First-principles data

* wurtzite AlN (space group P63mc), Os on Al's site, charge -1, spin 1, about C3v symmetry, nucleus: Al with 4 N at 1.82 to 1.90 Å, 3.14 Å from the atom with the most spin, mean of 6 alike: DD-PBE0 on HSE06 geometries (remark: the isotropic part lacks core polarization) isotropic ²⁷Al hyperfine coupling a 9.18 MHz, axial ²⁷Al hyperfine coupling b (A∥ = a + 2b) -0.72 MHz